First-principles data

Crystal & Symmetry & Method & Remark & Energy of mixing from Nb2MoSi2 and Nb2MoGe2 in the P4/mbm structure [meV/atom] \\
\hline
Nb4Mo2SiGe3 & Amm2 & SCAN & doubtful: it includes the strain energy of another functional's geometry & 1.456 \\